{"compound": "Ag8Sn", "space_group": "No. 139", "method": "DFT-LDA", "remark": "doubtful", "average DOS within approximately ±0.4 eV of the Fermi level [states/eV per atom]": 0.267}
{"compound": "CMoN4Nb4", "space_group": "No. 156", "system": "Ta_{Nb} (site 2 of 4), substitution level 1/16", "method": "r²SCAN+SOC", "average DOS within approximately ±0.4 eV of the Fermi level [states/eV per atom]": 0.167}
{"compound": "AgLa2Mg4Pt", "space_group": "No. 38", "system": "Va_{Ag}^{0}, 32-site supercell", "method": "r2SCAN meta-GGA", "average DOS within approximately ±0.4 eV of the Fermi level [states/eV per atom]": 0.600}
{"compound": "Ag2Al6Ga", "space_group": "No. 12", "system": "C_{i}^{0}, 27-site supercell", "method": "DFT-LDA", "average DOS within approximately ±0.4 eV of the Fermi level [states/eV per atom]": 0.358}
{"compound": "OSc2Y2", "space_group": "No. 123", "system": "Sc_{Y}^{0}, 30-site supercell", "method": "r²SCAN+rVV10", "average DOS within approximately ±0.4 eV of the Fermi level [states/eV per atom]": 1.074}
{"compound": "Sc8CS4", "space_group": "R-3m", "system": "Zr substituting for Sc (4-fold site), 12.5% Zr", "method": "TM", "average DOS within approximately ±0.4 eV of the Fermi level [states/eV per atom]": 0.565}
{"compound": "B2CY", "space_group": "No. 55", "method": "HSE06 hybrid DFT", "average DOS within approximately ±0.4 eV of the Fermi level [states/eV per atom]": 0.162}
{"compound": "4Hb-S2Ta", "space_group": "No. 194", "system": "Sb_{S} (site 1 of 2), substitution level 1/24", "method": "OFR2", "average DOS within approximately ±0.4 eV of the Fermi level [states/eV per atom]": 0.523}
{"compound": "PtSe8Sn2Ti", "space_group": "No. 1", "system": "Va_{Se}^{0} (site 3 of 8), 24-site supercell", "method": "r²SCAN+rVV10", "average DOS within approximately ±0.4 eV of the Fermi level [states/eV per atom]": 0.178}
{"compound": "MoPt2-type Pt2W", "system": "Be_{Pt}, substitution level 1/18", "method": "DFT (PBEsol)", "average DOS within approximately ±0.4 eV of the Fermi level [states/eV per atom]": 0.515}
{"compound": "MoVSe3Te", "space_group": "P3m1", "method": "DFT-LDA", "average DOS within approximately ±0.4 eV of the Fermi level [states/eV per atom]": 0.418, "electron spin polarization in an energy window around EF [%]": -14.28, "largest on-site spin moment [Bohr magnetons]": 0.711}
{"compound": "B2 CoGa", "system": "Ca_{Ga}, 6.25% Ca doping", "method": "DFT (PBEsol)", "average DOS within approximately ±0.4 eV of the Fermi level [states/eV per atom]": 0.566}
{"compound": "AuBi2Zr6", "space_group": "No. 157", "method": "HSE06 hybrid DFT", "average DOS within approximately ±0.4 eV of the Fermi level [states/eV per atom]": 0.515}
{"compound": "Ag12AlSn3", "space_group": "P4/mmm", "system": "Au substituting for Ag (site 1 of 5), 8.33% Au", "method": "r2SCAN meta-GGA", "remark": "doubtful", "average DOS within approximately ±0.4 eV of the Fermi level [states/eV per atom]": 0.265}
{"compound": "Hf5Si3", "space_group": "P63/mcm", "method": "optB88-vdW", "average DOS within approximately ±0.4 eV of the Fermi level [states/eV per atom]": 0.480}
{"compound": "AlC2Mo2Ti MAX phase", "system": "vanadium dopant on a molybdenum site, 25% V doping", "method": "DFT-LDA", "average DOS within approximately ±0.4 eV of the Fermi level [states/eV per atom]": 0.455}